First-principles data

C4 Ga2 Nb9 Zn3 (space group #187) | r2SCAN meta-GGA | shear modulus μ: 95 GPa | E: 240 GPa
Y₃Ge₄(001) on top of KF(100) | r2SCAN+rVV10 with HSE06 band edges (remark: this method failed a lab check: a barrier's change between two metals on one substrate) | n-type barrier height: 0.700 eV | p-type barrier height: 7.70 eV
Pm-3m KZnF3(100) on P63/mmc CuAlO2(10-10) | r2SCAN+rVV10 | work of separation: 1.02 J m⁻² | shortest nearest-neighbor distance across the interface: 1.87 Å | interface dipole potential step ΔV: -1.22 eV
MgS(100)/Zr₃GeO₈(001) junction | r2SCAN+rVV10 | work of separation: 1.53 J m⁻² | shortest nearest-neighbor distance across the interface: 2.00 Å | interface dipole potential step ΔV: -0.536 eV
R-3m HgIn(10-14) on P63mc GaN(10-10) | r2SCAN+rVV10 | shortest nearest-neighbor distance across the interface: 2.21 Å | interface dipole potential step ΔV: -0.359 eV
MgO(100)/HgCdTe₂(001) [zincblende (100)] junction | r2SCAN+rVV10 | work of separation: 0.304 J m⁻² | shortest nearest-neighbor distance across the interface: 3.30 Å | interface dipole potential step ΔV: -0.0716 eV
Co₂Al₉(101) on top of V₂O₅(001) | r2SCAN+rVV10 with HSE06 band edges (remark: this method failed a lab check: a barrier's change between two metals on one substrate) | n-type barrier height: 0.278 eV | p-type barrier height: 2.56 eV
P-31m Ta2N(0001) on P63/m LaBr3(10-10) | r2SCAN+rVV10 | shortest nearest-neighbor distance across the interface: 2.44 Å | interface dipole potential step ΔV: 0.0912 eV
Fm-3m CaS(100) on P4/nmm CaHI(001), fit 2 | r2SCAN+rVV10 with HSE06 band edges | valence-band offset (CaS minus CaHI): 1.09 eV | conduction-band offset (CaS minus CaHI): 0.573 eV
PbS(100)/cubic SrZrO₃(100) heterointerface, fit 3 | r2SCAN+rVV10 with HSE06 band edges | valence-band offset (PbS minus SrZrO₃): 2.30 eV | conduction-band offset (PbS minus SrZrO₃): -2.10 eV
Ca₄Bi₂O(001)/Ca₄Sb₂O(001) junction | r2SCAN+rVV10 | work of separation: 1.10 J m⁻² | shortest nearest-neighbor distance across the interface: 3.19 Å | interface dipole potential step ΔV: 0.0930 eV
junction between Al₀.₁₈₇₅Ga₀.₈₁₂₅N and Al₀.₇₅Ga₀.₂₅N, (10−10) orientation, at the in-plane lattice constant of Al₀.₁₈₇₅Ga₀.₈₁₂₅N | HSE06 with spin–orbit coupling (remark: this method failed a lab check: barrier for holes) | valence-band offset (Al₀.₁₈₇₅Ga₀.₈₁₂₅N minus Al₀.₇₅Ga₀.₂₅N): 0.429 eV
BaSb₂O₆(10-12)/hexagonal GaN(11-20) junction | r2SCAN+rVV10 | work of separation: 1.55 J m⁻² | shortest nearest-neighbor distance across the interface: 1.94 Å | interface dipole potential step ΔV: -0.623 eV
ZnPS3 on ZrS2 | HSE06 with r2SCAN's spin-orbit shift | calculated energy gap of ZrS₂: 1.98 eV | calculated energy gap of ZnPS₃: 3.43 eV
ZnTe(110)/MnPS₃(001) junction | r2SCAN+rVV10 | work of separation: 0.182 J m⁻² | shortest nearest-neighbor distance across the interface: 3.73 Å | interface dipole potential step ΔV: 0.0426 eV
GaP(110)/La₂Zr₂O₇(110) junction | r2SCAN+rVV10 | work of separation: 0.888 J m⁻² | shortest nearest-neighbor distance across the interface: 1.92 Å | interface dipole potential step ΔV: 1.79 eV